First-principles data

Fe4IrGa [P4/mmm, tetragonal] by r2SCAN+SOC => m_orb(Ir) for M ∥ c 0.126 μB, m_orb(Ga) for M ∥ c -0.004 μB, Ir orbital moment for magnetization along the a axis 0.111 μB, Ga orbital moment for magnetization along the a axis -0.002 μB
film of cubic ZnSe(111)A on trigonal AgScSe2(0001) by r2SCAN+rVV10 with HSE06 band edges => band offset VBM(ZnSe) − VBM(AgScSe2) -0.26 eV, band offset CBM(ZnSe) − CBM(AgScSe2) 0.73 eV
Ti6AuSb2 [P-62m, hexagonal] by DFT-r2SCAN => principal component of the electric field gradient at the gold site 15.7 ×10²¹ V/m², η of the EFG at Au 0.00, absolute value of eQV_zz/h at the gold nucleus 208 MHz, highest-frequency Au NQR line 104 MHz
Nb4VMo [P-3m1] by DFT-r2SCAN => universal anisotropy index A^U 0.81
non-crystalline Ni0.83Zr0.06P0.11 by DFT-r2SCAN (remark: a learned potential made the glass; the density missed its lab check) => mean coordination by solid-angle shells 12.004, mean bond length by solid-angle shells 2.502 Å
film of rhombohedral Bi2Te2Se(0001) on tetragonal WO3(001) by r2SCAN+rVV10 with HSE06 band edges (remark: this method missed its lab check) => band offset CBM(Bi2Te2Se) − CBM(WO3) 0.50 eV
K3Mn2Cl2F5 [I4/mmm, tetragonal] by r2SCAN+SOC => magnetocrystalline anisotropy K -0.034 MJ/m³, magneto-crystalline anisotropy energy E_MCA -0.023 meV per magnetic atom
tetragonal SrHfO3 [I4/mcm], Nb on Hf's site by r2SCAN with HSE06 band edges (remark: further charges may be stable; The perfect crystal gains by a distortion that a defect or a carrier set off in another calculation, so it is probably unstable at 0 K, and these numbers are for the undistorted form) => (+/0) donor level above the valence band 4.48 eV, (+/0) donor level below the conduction band 1.24 eV, (0/-) acceptor level above the valence band 4.88 eV, (0/-) acceptor level below the conduction band 0.85 eV, (-/2-) double acceptor level above the valence band 5.39 eV, (-/2-) double acceptor level below the conduction band 0.33 eV
ordered Cs0.5Rb0.5Au2P [I-4m2, tetragonal] by r2SCAN+rVV10 => principal component of the electric field gradient at the gold site -59.3 ×10²¹ V/m², η of the EFG at Au 0.48, absolute value of eQV_zz/h at the gold nucleus 785 MHz, highest-frequency Au NQR line 407 MHz
WMo2Te6 [P3m1], electrons by r2SCAN+SOC (remark: The undoped crystal's own electrons and holes change the coefficient by 10 μV/K or more up to 10¹⁸ per cm³ at 600 K and up to 10¹⁹ at 900 K, and the second set's often at heavier doping and lower temperature too. Those values hang on the gap, and on giving electrons and holes the same relaxation time. r2SCAN usually makes a gap too narrow. HSE06 gives these bands a gap of 0.87 eV) => (PF/τ)_max (300 K) 21 ×10¹⁰ W/(m K² s), (PF/τ)_max (600 K) 42 ×10¹⁰ W/(m K² s), (PF/τ)_max (900 K) 56 ×10¹⁰ W/(m K² s)
CsAu(NH3) [C2/c, monoclinic] by DFT-r2SCAN => principal component of the electric field gradient at the gold site 16.9 ×10²¹ V/m², η of the EFG at Au 0.65
RhAuAl2 [Cm, monoclinic], 197Au Mössbauer spectrum by DFT-r2SCAN => ΔE_Q(Au) 2.15 mm/s, principal component of the electric field gradient at the gold site 19.5 ×10²¹ V/m², η of the EFG at Au 0.52